Sn⁺ + O⁻ ion-pair channel in gas-phase electron–SnO collisions; CCSD(T)//ωB97X-D3(BJ) (remark: not checked against measurements); thermochemical reaction threshold ΔE(0 K) 11.22 eV
MoO2 adsorbed on Si-terminated tetragonal MoSi2(112); rev-vdW-DF2; ΔZPE_ads 0.05 eV; net QTAIM charge on the adsorbate -1.59 e; work function change upon adsorption at one adsorbate per 1.24 nm² 0.14 eV; highest adsorbate normal-mode frequency (harmonic approximation) 592 cm^-1
GaN, hydrogen-nitrogen pair (H(i)–N(i)), charge +1, C1 symmetry, local vibrational mode: the highest of 7, mainly a stretch of N-H; HSE06 at r2SCAN's lattice; harmonic vibrational frequency 3237 cm^-1
amorphous In-Ga-Zn oxide (In:Ga:Zn = 2:2:1), Ga atom (bonded to 4 O at 1.84 to 1.86 Å), defect-free, quenched sample 5; r2SCAN with semicore states (remark: such values missed their lab check; a learned potential made the glass); C_Q (e²qQ/h) of ⁷¹Ga -8.1 MHz